Calculated properties

At the TPSS level, FeB (Cmcm) (+0.5% uniaxial strain along [010]) (remark: doubtful) shows an E_strain of 0.198 meV atom⁻¹ and a uniaxial stress (tension positive) of 1.818 GPa.

According to r2SCAN+rVV10, trigonal GeSb₄Te₇ (+4.5% shear strain between [11-20] and [1-100]) has an E_strain of 6.279 meV atom⁻¹ and a τ_shear of 1.400 GPa.

According to MACE-MPA-0 (machine-learned potential), cubic Co₈Mn₄Pb₃Sn (Pm3̄m) (+1.6% uniaxial strain along [001]) has an E_strain of 1.059 meV atom⁻¹ and a uniaxial stress (tension positive) of 1.463 GPa.

At the PET-MAD-S 1.6 (machine-learned potential) level, orthorhombic PdSiZr (Pnma) (+1.5% biaxial strain in the (001) plane) shows an E_strain of 6.301 meV atom⁻¹ and a half-trace of the in-plane stress tensor (compression negative) of 4.015 GPa.

At the EAM (force field) level, orthorhombic CoTaTi (Fmmm) (+3% biaxial strain in the (010) plane) shows an E_strain of 17.18 meV atom⁻¹ and a half-trace of the in-plane stress tensor (compression negative) of 5.673 GPa.

According to PBEsol, rhombohedral As₆In₇N (R3m) (-0.8% biaxial strain in the (0001) plane) has an E_strain of 1.270 meV atom⁻¹ and a half-trace of the in-plane stress tensor (compression negative) of -0.830 GPa.

According to BEEF-vdW, hexagonal Te₂V (P6₃mc) (+1.5% biaxial strain in the (0001) plane) (remark: doubtful) has an E_strain of 2.812 meV atom⁻¹ and a half-trace of the in-plane stress tensor (compression negative) of 0.924 GPa.

According to PET-OMAD-S (machine-learned potential), Nb3HfO8 (Pmmm) (-1% uniaxial strain along [100]) has an E_strain of 0.831 meV atom⁻¹ and a uniaxial stress (tension positive) of -2.257 GPa.